SOGGA run on CoNi2Zn (space group I4/mmm), (100) surface, 7.1 Å film finished: magnetic moment per atom = 0.64 μ_B/atom
LDA run on RbGdO2 (space group R-3m) finished: magnetic moment per atom = 1.75 μ_B/atom
GGA-PBEsol run on L12 FePd3 (space group No. 221), (3 1 1)-oriented surface, thickness t = 4.6 Å finished: magnetic moment per atom = 1.09 μ_B/atom
r²SCAN run on TiCo4Ge6 (space group I-42m), (100) surface, 9.1 Å film finished: magnetic moment per atom = 0.28 μ_B/atom
LDA run on Zr3Fe2Ir (space group No. 123), (1 1 0)-oriented surface, thickness t = 6.8 Å finished: magnetic moment per atom = 0.33 μ_B/atom
HSE06 run on CoPtCu (space group No. 107) finished: magnetic moment per atom = 0.81 μ_B/atom
HLE17 run on Hf2Co2Au (space group No. 127), (1 0 0)-oriented surface, thickness t = 3.5 Å finished: magnetic moment per atom = 0.17 μ_B/atom
PBEsol+SOC run on Ta4Ti3VFe4 (space group No. 10) finished: magnetic moment per atom = 0.27 μ_B/atom